Simulation summary

Calculations on Zn4B6O13 (I-43m) with HSE yield a net magnetization of 0.00 μB per atom. Calculations on LaRhB (Pnma, No. 62) with r²SCAN yield a net magnetization of 0.00 μB per atom. With r²SCAN, we obtain for Cd3Cr9TeS15 (P1) a net magnetization of 1.00 μB per atom. With r²SCAN, we obtain for SrRu₄Si₂ (Cmmm, No. 65) a net magnetization of 0.00 μB per atom. With HSE, we obtain for Na3Ni7Al6O24 (Amm2) a net magnetization of 0.07 μB per atom. With r²SCAN, we obtain for CaYFe4Si4 (P4/mmm) a net magnetization of 0.93 μB per atom. With r²SCAN, we obtain for KNa₁₃LaTcSi₄O₂₀ (I4̄, No. 82) a net magnetization of 0.00 μB per atom. Calculations on ScAlZrSe₅ (P1̄, No. 2) with r2SCAN+rVV10 yield a net magnetization of 0.00 μB per atom. With r2SCAN+rVV10, we obtain for K₂Mg₃SiAs₄ (C222, No. 21) a net magnetization of 0.00 μB per atom. Calculations on TiReO₄ (I4₁md, No. 109) with r2SCAN+U yield a net magnetization of 0.00 μB per atom. Calculations on MnIr₄Ga₃ (R3̄m, No. 166) with r²SCAN (remark: the magnetic order is undecided) yield a net magnetization of 0.00 μB per atom. With r2SCAN+D4, we obtain for Nb₂O₃I₄ (C2/c, No. 15) a net magnetization of 0.00 μB per atom. With r²SCAN, we obtain for AgGaSiO₅ (P1, No. 1) a net magnetization of 0.02 μB per atom. With r2SCAN+U, we obtain for Ni₃NbO₆ (P2₁/c, No. 14) a net magnetization of 0.00 μB per atom. Calculations on Ca₃Zn₂S₅ (P3m1, No. 156) with r²SCAN yield a net magnetization of 0.00 μB per atom. With r²SCAN, we obtain for LiTaWN₄ (Pmn2₁, No. 31) a net magnetization of 0.00 μB per atom. Calculations on SrCuCrF₆ (P2₁, No. 4) with r2SCAN+U (remark: the magnetic order is undecided) yield a net magnetization of 0.00 μB per atom. Calculations on MgBeSi (F-43m) with r²SCAN yield a net magnetization of 0.00 μB per atom. Calculations on ZrNb₂O₇ (P2₁2₁2₁, No. 19) with r2SCAN+rVV10 yield a net magnetization of 0.00 μB per atom. Calculations on BaCa2O3 (P-3m1) with r²SCAN yield a net magnetization of 0.00 μB per atom. With r²SCAN, we obtain for Mn2Ni2GeSb (I-42d) a net magnetization of 1.24 μB per atom. With r²SCAN, we obtain for Sc₆Si (P6₃/mmc, No. 194) a net magnetization of 0.68 μB per atom. With r²SCAN, we obtain for Ba₂Ru₂ZnSb₄ (I4mm, No. 107) a net magnetization of 0.00 μB per atom. Calculations on RuSi₂O₇ (P2₁/m, No. 11) with r2SCAN+rVV10 (remark: the magnetic order is undecided) yield a net magnetization of 0.00 μB per atom.